Calculated properties

B–O scission by HF(aq) + H3O⁺(aq) in borosilicate glass modeled as the B(OH)2–OSi(OH)3 cluster, 3 extra explicit H2O, [preassociated etchant] = 1 M, associative alternative to the lowest-energy path found by LC-ωPBE-D3(BJ)/SMD//B3LYP-D4 (remark: this method missed its lab check) => effective activation Gibbs energy at 25 °C (maximum rise above the lowest preceding minimum, reactants included) 51.0 kJ/mol
O_i at the Σ3 (112)[1-10] STGB in CsCl-type IrAl, A = 0.88 nm² per solute by PBEsol (remark: not checked against measurements) => Rice-Wang ΔW_sep per solute, most favorable free-surface site on either side of the fracture (< 0 embrittling) -1.88 eV
amorphous In-Ga-Zn oxide (In:Ga:Zn = 2:3:1), 13 O atoms (those within 4 Å of the defect) at an O vacancy holding one H (charge +1; as H on metal; the missing O was bonded to 1 In and 2 Ga; nearest metals Ga at 2.0 Å, In at 2.0 Å, Ga at 2.4 Å, Ga at 3.5 Å and Zn at 3.5 Å) by r²SCAN (remark: not checked against measurements; a learned potential made the glass; without the cell's charged background, about 0.2 eV higher per unit of positive charge) => mean O 1s binding energy shift in the initial-state approximation, relative to the same atoms without the defect 0.12 eV
amorphous Ga2O3, Ga atom (neighbours O at 1.88, 1.88, 1.89, 1.94 and 2.20 Å; nearest metal Ga at 3.05 Å; 3.13 Å from the defect) at interstitial H (charge +1; as a hydroxyl; nearest metals Ga at 2.3 Å, Ga at 2.4 Å, Ga at 2.5 Å, Ga at 2.7 Å and Ga at 3.1 Å) by r²SCAN (remark: not checked against measurements; a learned potential made the glass; without the cell's charged background, about 0.2 eV higher per unit of positive charge; with the core hole its sign may differ) => initial-state Ga 1s core-level binding energy shift relative to the Ga average in the defect-free film 0.09 eV, Ga 1s binding energy shift without final-state effects, relative to the same atom in the absence of the defect 0.30 eV
gas-phase ion-pair formation e⁻ + AlH3(OMe2) → AlH3⁻ + Me2O⁺ + e⁻ by CCSD(T)//ωB97X-D3(BJ) (remark: not checked against measurements) => thermochemical threshold E_th(0 K) 10.55 eV
amorphous gallium zinc oxide with an atomic Ga:Zn ratio of 1:5, O atom (bonded to 1 Ga and 3 Zn; 3.81 Å from the defect) at an O vacancy holding one H (charge +1; as H on metal; the missing O was bonded to 1 Ga and 2 Zn; nearest metals Ga at 1.9 Å, Zn at 2.0 Å, Zn at 2.6 Å, Zn at 2.8 Å and Zn at 2.9 Å) by LAK on r2SCAN geometries (remark: such values missed their lab check; a learned potential made the glass; includes a lasting rearrangement of the glass) => electric quadrupole coupling constant C_Q of the O-17 nucleus -2.72 MHz
InGaZnO4 (indium gallium zinc oxide) in P2/m, Sn-on-In substitution adjacent to an O self-interstitial, Ga and Zn ordered in rows, charge +1, on the In site with 6 O at 2.15 to 2.21 Å and the O site with 1 Ga at 1.94 Å and 3 In at 2.21 to 2.23 Å, atom: Sn with 6 O at 2.05 to 2.13 Å, part of the defect by PBEsol ΔSCF on r2SCAN geometries (remark: such values missed their lab check, which had only other elements) => ΔE_B(Sn 3d) relative to Sn_Ga (q = +1) -0.30 eV
wurtzite AlN containing 8.33 at.% indium relative to total cations, (0001) thin film under -2% biaxial strain, one quasirandom Al44In4N48 supercell by r²SCAN (remark: the same calculation in r2SCAN+rVV10 missed its lab check) => high-frequency dielectric constant perpendicular to the c axis 4.32, optical dielectric constant along the c-axis 4.56